First-principles data

rhombohedral elemental antimony (space group #166), at a pressure of 8 GPa
functional: DFT-r2SCAN
remark: doubtful
D(E) averaged from about 0.2 eV below to about 0.2 eV above E<sub>F</sub>: 0.188 states/eV per atom

CuPt-ordered Ga2PAs (space group R3m)
functional: vdW-DF2
volume: 24.4 A^3/atom

ZrSnSSe<sub>3</sub> (space group #156), (0001) in-plane biaxial strain of -1.2%
functional: DFT-PBEsol
conduction-band effective mass: 0.41 m₀

WTiCSi (space group R3m)
functional: DFT-r2SCAN
D(E) averaged from about 0.2 eV below to about 0.2 eV above E<sub>F</sub>: 0.686 states/eV per atom
Fermi velocity averaged over the Fermi surface: 3.928 10⁵ m/s

YHf2Zr (space group P-6m2)
functional: vdW-DF-C09
heat of formation: 0.08 eV atom⁻¹

CoP<sub>4</sub> (cobalt tetraphosphide) (space group #71), at a pressure of 3 GPa
functional: DFT-PBEsol
longest Co bond length in the first coordination shell: 2.308 Å
change in cell volume: -5.762 %

ZrTaAlC (space group #156)
functional: MACE-MPA-0 (machine-learned potential)
incompressibility: 152 GPa

SrZrO<sub>3</sub> (strontium zirconium oxide) (space group #63), (001) in-plane biaxial strain of -0.75%
functional: rigid-ion Morse (force field)
strain energy E<sub>s</sub>: 1.602 meV per atom
direction-averaged in-plane stress σ<sub>ip</sub> (positive for tension): -2.457 GPa